## pristine monoclinic WO$_3$(001), etch step *OH + *OH → *O + H2O(g) (H2O forming from OH and a neighbouring OH; once the site has reacted with 2 HBr), simulation cell with a 1.08 nm² cross-section parallel to the surface
r2SCAN+rVV10 results
remark: not checked against measurements; the initial surface may have a lower form
activation energy: 0.90 eV
backward barrier from the adsorbed product state: 1.07 eV

## gaseous AlCl, name: aluminium monochloride
binary-encounter-Bethe (BEB) theory on G0W0 levels//ωB97X-D3(BJ) results
remark: not checked against measurements
total ionization cross section at an incident electron energy of 10 eV: 0.162 Å²
total ionization cross section at an incident electron energy of 12 eV: 0.690 Å²
total ionization cross section at an incident electron energy of 15 eV: 2.03 Å²
total ionization cross section at an incident electron energy of 20 eV: 3.96 Å²
total ionization cross section at an incident electron energy of 30 eV: 6.03 Å²
total ionization cross section at an incident electron energy of 50 eV: 7.17 Å²

## O vacancy holding one H in amorphous In-Hf oxide (In:Hf = 5:1), site average
HISS results
remark: a learned potential made the glass; not checked against measurements
ΔE per H for filling the vacancy from H$_2$(g), q = 0 (empty) → +1 (filled), E$_F$ = E$_{CBM}$ (negative = favorable): -0.09 eV
ΔE per H for filling the vacancy from H$_2$(g), q = +2 (empty) → +1 (filled), E$_F$ = E$_{CBM}$ (negative = favorable): -0.55 eV

## Mo(PF$_3$)$_2$* → Mo(PF$_3$)* + PF$_3$* on the Mo/N-terminated β-Mo$_2$N(001) surface
harmonic transition-state theory on rev-vdW-DF2 results
remark: this method missed its lab check on barriers; the barrier may be far too high, as the path may not begin at the reactant's lowest pose; no saddle, as the path falls straight to the products
log10 of the forward rate constant in s⁻¹ at 200 °C: 4.8
log10 of the forward rate constant in s⁻¹ at 300 °C: 6.2
log10 of the forward rate constant in s⁻¹ at 400 °C: 7.3
log10(k$_{rev}$/s⁻¹) at 300 °C, per site at unit coverages: 8.2

## Tl-doped Si$_3$Ge (P-4m2, 3.12% of Ge sites substituted, 3.8×10²⁰ cm⁻³), ordered alloy, periodic dopants in charge state q = 0, undoped lattice parameters from r2SCAN, w/o SOC
r2SCAN results
remark: not checked against measurements
energy of the lowest VBM-derived level in the doped crystal relative to the undoped VBM: -0.366 eV
SW of the lowest VBM sublevel: 21 %
shift of the second-lowest VBM sublevel (doped − undoped): 0.159 eV
Bloch spectral weight of the second level of the split VBM in order of increasing energy: 78 %

## complex of Hf(N(CH$_3$)$_2$)3(CH$_3$O) with HN(CH$_3$)$_2$ formed in the gas-phase protolysis of Hf(N(CH$_3$)$_2$)4 by CH$_3$OH, singlet spin state
ωB97M-V//ωB97X-D3(BJ) results
remark: not checked against measurements
ΔH(298 K) relative to separated reactants: -141.4 kJ mol⁻¹

## an extra Mg atom in hydrogenated amorphous silicon carbonitride (SiCN:H) with 21% H, charge 0, mean over cells' lowest sites
DD-PBE0 on r2SCAN geometries results
remark: not checked against measurements; the glass is a bond-switching model; the guest binds to a flaw of the glass in some cells; the glass settled further in some cells
solution energy relative to a free Mg atom: -2.61 eV

## amorphous In-Ga-Zn oxide (In:Ga:Zn = 1:3:2), O atom (bonded to 1 Ga and 3 Zn; 2.87 Å from the defect) at interstitial H (charge -1; as a hydroxyl; nearest metals Ga at 2.4 Å, Zn at 2.5 Å, In at 2.6 Å, Zn at 2.8 Å and Zn at 2.8 Å)
r2SCAN results
remark: such values missed their lab check; a learned potential made the glass; metals trap two of the electrons, and in HSE06 such forms are almost never as stable as charge +1
C_Q(¹⁷O): 2.30 MHz
EFG tensor asymmetry: 0.78

## amorphous In-Zn oxide (In:Zn = 2:1), O atom (bonded to 2 In and 2 Zn at 1.99 to 2.32 Å), defect-free, quenched sample 8
HSE06 on r2SCAN geometries results
remark: such values missed their lab check; a learned potential made the glass
C_Q(¹⁷O): 2.59 MHz

## α-cristobalite SiO$_2$(101) surface with 4.9 single silanol groups per nm², C atom (bonded to 3 H and O; one of 5 alike) of intact adsorbed Ta(OMe)5, adsorbed at an areal density of 0.61/nm²
r2SCAN+rVV10 results
smallest bonded C–H distance: 1.09 Å
longest C-H bond distance: 1.10 Å
C-O bond distance: 1.40 Å
height along the surface normal, measured from the adsorbate-free slab's topmost heavy atom: 2.4 Å

## a 5-atom Mg cluster on bare RuO2(110), unreacted with the surface
r2SCAN+rVV10 results
remark: this method missed its lab check; a larger cell may hold a lower, longer shape; rests on an intact structure that is metastable against reacting with the surface; the slab's magnetism may be an artefact
relative energy of the upright or heaped isomer with respect to the flat-lying isomer: 1.65 eV

## am-Ga$_2$O$_3$, O atom (bonded to 3 Ga; 2.49 Å from the defect) at an O vacancy holding one H (charge +1; as H on metal; the missing O was bonded to 3 Ga; nearest metals Ga at 1.8 Å, Ga at 2.1 Å, Ga at 2.4 Å, Ga at 3.2 Å and Ga at 3.5 Å)
r2SCAN results
remark: not checked against measurements; a learned potential made the glass; without the cell's charged background, about 0.2 eV higher per unit of positive charge; with the core hole its sign may differ
O 1s binding energy shift without final-state effects, relative to the O average in the defect-free film: 0.54 eV
initial-state ΔBE(O 1s) vs. the same atom without the defect: 0.14 eV

## wurtzite zinc oxide, Na–Na defect pair (Na$_{Zn}$–Na$_{Zn}$), charge -1, spin 1/2, about Cs symmetry, nucleus: Zn with 4 O at 1.93 to 2.00 Å, 4.59 Å from the atom with the most spin, mean of 2 alike
PBEsol on HSE06 geometries results
remark: another electronic state than HSE06's; the isotropic part lacks core polarization
isotropic part of the zinc-67 hyperfine coupling: -2.42 MHz
⁶⁷Zn anisotropic hyperfine constant b (A∥ = a + 2b): 0.53 MHz

## β-silicon nitride, Ag at an interstitial site (Ag$_{i}$), charge -2, spin 1/2, about Cs symmetry, nucleus: N with 3 Si at 1.67 to 1.74 Å, 3.98 Å from the atom with the most spin
r2SCAN on HSE06 geometries results
remark: this charge is never the stable one
¹⁴N quadrupole coupling constant e²qQ/h: -1.49 MHz
net spin within the atom's Voronoi cell: 0.011 electrons

## gaseous MoCp(OH), name: (cyclopentadienyl)(hydroxo)molybdenum
G0W0@ωB97X-D3(BJ)//ωB97X-D3(BJ) results
remark: not checked against measurements
ionisation energy of occupied level 13, counted from the highest, degenerate levels grouped: 22.6 eV
ionisation energy of occupied level 14, counted from the highest, degenerate levels grouped: 26.9 eV
ionisation energy of occupied level 15, counted from the highest, degenerate levels grouped: 29.3 eV

## OsSi [Pm-3m], free-standing 0.94 nm diameter [111] nanowire, 28 atoms per repeat, as Os14Si14
PBEsol on rescaled r2SCAN geometries results
remark: this method missed its lab check on elements' work functions
work function Φ: 4.98 eV